Simulation summary

At the r2SCAN level, monoclinic SrAg3Ga9 (space group C2/m) shows a calculated band gap Eg of 0.00 eV.
According to r2SCAN, MgPd8Te2 (space group C2/m) has a CIELAB lightness L* of 82, an a* of -2, a yellowness (b*) of 3 and a metric chroma C*ab of 3.
At the r2SCAN+U level, cubic K2CaNiF6 (space group Fm-3m) shows a shortest Ni–F bond length of 2.00 angstrom, a shortest Ca–F bond length of 2.20 angstrom and a shortest K–F bond length of 2.97 angstrom.
At the r2SCAN level, orthorhombic V3SiC (space group Cmcm) shows an interband part of Im ε(ω) at a photon energy of 3 eV of 14 and an interband part of Im ε(ω) at a photon energy of 5 eV of 11.
According to r2SCAN, SrRh2Ga3 (space group P6/mmm) has a Sr 4d partial density of states at the Fermi level per eV per Sr atom of 0.45, a Rh 4d partial density of states at the Fermi level per eV per Rh atom of 0.60, a Ga 4s partial density of states at the Fermi level per eV per Ga atom of 0.022 and a Ga 4p partial density of states at the Fermi level per eV per Ga atom of 0.41.
At the HSE06 level, PdN2F2 (space group C2/m) shows a calculated direct gap Eg^dir of 3.29 eV and a calculated band gap with SOC of 3.03 eV.
According to r2SCAN, BaScPd2Ga2 (space group P-3m1) has an interband part of Im ε(ω) at a photon energy of 3 eV of 8.4 and an interband part of Im ε(ω) at a photon energy of 5 eV of 6.1.
At the r2SCAN+U level, Ti9O17 (space group P-1) shows a mean Bader effective charge QB of Ti of 2.33 e and a mean Bader effective charge QB of O of -1.24 e.
According to r2SCAN+rVV10 shifted to the HSE06 gap, K3HSe (space group Pm-3m) has an absorption threshold for vertical transitions at α = 10 μm⁻¹ of 4.36 eV, an α_dir(589 nm) of 0.00 per μm and a maximum theoretical PV efficiency for a 0.5-micrometer-thick absorber (direct absorption only) of 0.0 %.
At the r2SCAN+U level, tetragonal Y3Cu2CmO8 (space group P4mm) shows an absolute value of the spin moment μS at the Cu site (SOC included) of 0.56 μB and a magnitude of the Cm spin magnetic moment with spin-orbit coupling of 6.12 μB.
According to r2SCAN, Sr3Ca2Au2 (space group C2/m) has an atomic volume of 36.2 Å³/atom.
According to HSE06, rhombohedral Li3BiS3 (space group R-3) has a calculated direct gap Eg^dir of 3.18 eV, a calculated band gap with SOC of 2.23 eV and a calculated smallest same-k valence-to-conduction gap with SOC of 2.39 eV.